According to GGA-PBEsol, HZO (No. 47) has a density of 7.369 g/cm³, a mean distance to the nearest neighbour of 2.082 Å, a lattice constant a of 3.220 Å, a lattice constant b of 6.833 Å, a lattice constant c of 6.835 Å and a mean distance from the Zr site to its 6 nearest neighbours of 2.093 Å.
At the PBE+D3(BJ) level, TaSnTe4 (No. 10) shows a density of 7.668 g/cm³, a mean distance to the nearest neighbour of 2.819 Å, a lattice constant a of 6.278 Å, a lattice constant b of 3.768 Å, a lattice constant c of 7.429 Å and a β of the conventional cell of 93.43 °.